At the MACE-MPA-0 (machine-learned potential) level, BaSr2CoSi2O8 (space group P-3m1) shows an elastic constant C44 of 39.39 GPa, a Poisson's ratio (Hill average) of 0.308, a longitudinal speed of sound in a polycrystal of 5.683 km/s, a transverse speed of sound in a polycrystal of 2.992 km/s and an elastic Debye temperature of 416.5 K.

At the PBEsol level, Al2 As5 In3 (space group Imm2) (remark: without LO-TO splitting) shows a highest zone-center phonon of 342 cm-1.

According to evGW0@r2SCAN, Ge1 P2 Sr1 (space group I4̄2d) has a theoretical smallest direct gap of 2.092 eV.

According to HSE06, PoAlGaS4 (space group I-4) has a theoretical band gap of 2.54 eV.

At the PBEsol0+SOC level, In3GaAlN5 (space group R3m) shows a volume of 13.3 Å³/atom.

At the HISS level, Co1 Mo4 Nb3 (space group P4/mmm) shows a magnetic moment of 0.29 μB/atom.

According to rVV10, Re1 S2 Se2 W1 (space group Cm) has a density of states within about 0.2 eV of the Fermi level of 0.445 states/eV per atom.

According to r2SCAN, Al1 Ba1 Ga1 Se4 (space group Ama2) (-3% [001] uniaxial strain) has a longest distance from Ga to its first shell of neighbours of 2.435 Å and a mean transverse strain of 0.812 %.

At the PBEsol level, Cd3 S1 Se3 Te1 Zn2 (space group Cm) (+2% [010] uniaxial strain, lateral dimensions fixed) shows an energy relative to the unstrained cell of 2.621 meV/atom and a uniaxial stress, positive in tension of 1.596 GPa.

At the MACE-MPA-0 (machine-learned potential) level, Br5 K2 Mo1 O1 (space group I4mm) (remark: doubtful: it relaxed to a cell whose proportions differ from the given one's by over 8%; without LO-TO splitting) shows a highest zone-center phonon of 856 cm-1.

According to HSEsol+SOC, IrO2 (space group P42/mnm) has a density of states within about 0.2 eV of the Fermi level of 0.248 states/eV per atom.

At the rev-vdW-DF2 level, HfZr2In9 (space group Fmmm) shows a density of states within about 0.4 eV of the Fermi level of 0.390 states/eV per atom.

According to r2SCAN, La1 Rb2 S4 Sc1 (space group P2/m) has a mean distance from the La site to its 6 nearest neighbours of 2.873 Å.

According to PET-OMat-S (machine-learned potential), Bi3 Ga5 In1 P3 (space group P3m1) has a formation energy of -0.03 eV/atom.

According to r2SCAN, Ca1 In4 La1 (space group Imm2) (-3% [100] uniaxial strain) has a volume of 27.7 Å³/atom.

At the DD-RSH-CAM+SOC level, Cd1 Cl2 F2 Rb2 (space group I4/mmm) (under 3 GPa) shows a theoretical smallest direct gap of 8.134 eV.